Computed values

dissociative ionization of gaseous SbO2Cl into SbO2 + Cl⁺ + 2 e⁻ by electron impact by CCSD(T)//ωB97X-D3(BJ) (remark: not checked against measurements) -> 0 K thermochemical threshold energy 15.58 eV